First-principles data

r2SCAN on r2SCAN+rVV10 geometries predicts that an isolated slab with 8 metal-atom layers built from bulk P42/nmc Hf0.5Zr0.5O2 in the (112) orientation (1 H2O adsorbed on each side of the slab per 37 Å² cell, Hf and Zr on alternating planes, indexed to a 3.6 × 3.6 × 5.2 Å bulk cell) (remark: not checked against measurements; it may have no barrier to the lower form; only metastable) has a ΔE vs. bulk m-phase (P21/c) and free H2O at 0 K of 308.9 meV per cation.